RPBE ΔSCF on r²SCAN+rVV10 geometries predicts that a C atom (bonded to H, 2 C and Hf; one of 5 alike) of intact adsorbed HfCp(NMe2)3 on bare Ru(0001) (coverage 0.99 per nm²) (remark: not checked against measurements; the hole is probably overscreened in this small cell; a charge-transfer final state, so the main line may lie higher) has a core-level C 1s binding-energy shift (relative to C bonded to H, 2 C and Hf in gaseous HfCp(NMe2)3, after adding the adsorbate-free surface's work function) of 0.15 eV.

optB88-vdW//rev-vdW-DF2 predicts that *CH₂CH + *O → *CH₂C + *OH on Co(0001) (remark: the same calculation in rev-vdW-DF2 missed its lab check) has an activation barrier from the separately adsorbed reactants of 1.06 eV.

r²SCAN+rVV10 with PBEsol's Born charges and ε∞ gives Sn-doped rutile TiO₂ (1 Sn replacing Ti in 8 formula units) ((110) film clamped to the lattice of RuO2, space group C2/m, the ideal rutile cell's axes a ≤ b, single domain at 0 K and fixed strain) (remark: this method missed its lab check; a very soft mode makes the permittivity uncertain normal to the film; functionals disagree on whether it's polar; undoped rutile TiO2 comes out much too soft) a mean static permittivity of 640, a static permittivity normal to the film of 650, a static permittivity along a of 487, a static permittivity along b of 487 and a static permittivity along c of 940.

r²SCAN+rVV10//rev-vdW-DF2 gives the reaction Si3H8* + F* → SiH3SiH2SiH2* + HF* on Si-terminated TaSi2(10-12) (remark: not checked against measurements) a reaction energy (each species adsorbed separately) of 0.33 eV.